Calculated properties

When the oxygen-vacancy–chlorine complex near the interface of SiO₂-capped polar GaN (0.7 Å inside the a-SiO₂ layer, measured from interface 1 with the Ga-face (0001) of GaN) is calculated with HISS (remark: one site in one model; includes a wider rearrangement of the stack; the same calculation in HSE06 missed its lab check), the trap energy ET − EV for the +1/-1 transition, with respect to the GaN valence band is 3.25 eV.
We ran HISS on the Mg_Ga substitutional defect near the Si₃N₄/GaN interface, polar-face model (in the GaN, 0.9 Å away from interface 1 with Si₃N₄, gallium face (0001)) (remark: one site in one model; the same calculation in HSE06 missed its lab check) and found that its trap energy ET − EV for the 0/-1 transition, with respect to the GaN valence band is 1.39 eV.
When a missing aluminum atom near the interface of Al₀.₂₅Ga₀.₇₅N coherently grown on GaN(0001) (1.0-Å depth in Al₀.₂₅Ga₀.₇₅N relative to interface 2, where Al₀.₂₅Ga₀.₇₅N meets the (0001̄) N-face of GaN, 4 bonds to N) is calculated with HISS (remark: one site in one model; the same calculation in HSE06 missed its lab check), the trap energy ET − EV for the 0/-1 transition, with respect to the GaN valence band is 1.61 eV, the trap energy ET − EV for the -1/-2 transition, with respect to the GaN valence band is 2.21 eV and the trap energy ET − EV for the -2/-3 transition, with respect to the GaN valence band is 2.64 eV.
When a missing nitrogen atom near the interface of Al₀.₅Ga₀.₅N coherently grown on GaN(0001) (1.6 Å into the GaN from interface 1 (Ga-face (0001) GaN against Al₀.₅Ga₀.₅N), site bonded to 4 Ga) is calculated with HSE06 (remark: one site in one model; this method missed its lab check), the trap energy ET − EV for the +3/+1 transition, with respect to the GaN valence band is 0.44 eV, the trap depth below the GaN conduction band edge, +3/+1 transition is 2.77 eV, the trap energy ET − EV for the +3/+1 transition, with respect to the Al₀.₅Ga₀.₅N valence band is 0.83 eV, the trap depth below the Al₀.₅Ga₀.₅N conduction band edge, +3/+1 transition is 3.32 eV, the trap energy ET − EV for the +1/0 transition, with respect to the GaN valence band is 3.11 eV and the trap depth below the GaN conduction band edge, +1/0 transition is 0.10 eV.
When a near-interface O interstitial at Al₂O₃ on GaN(0001) (3.2 Å into the GaN from interface 1, the Ga face, (0001), of GaN against Al2O3, bonded to 4 Ga at charge +2, bonded to 2 Ga + 1 N at charge 0) is calculated with r2SCAN (remark: one site in one model; includes a wider rearrangement of the stack; the defect moves or rebonds away from this site; the same calculation in HSE06 missed its lab check), the trap energy ET − EV for the +2/0 transition, with respect to the GaN valence band is 0.69 eV.
When HfO₂/GaN(0001) interface with a nearby oxygen vacancy (3.5 Å inside the a-HfO₂ layer, measured from interface 2 with the N-face (0001̄) of GaN, site bonded to 4 Hf atoms) is calculated with TASK (remark: one site in one model; one charge is only metastable; the glass itself may hold the carrier; includes a wider rearrangement of the stack; a nearby site is lower; a lower state of another sort isn't counted; not converged with the cell's size; a lower structure may be missing; the same calculation in HSE06 missed its lab check), the trap energy ET − EV for the +2/0 transition, with respect to the GaN valence band is 3.63 eV.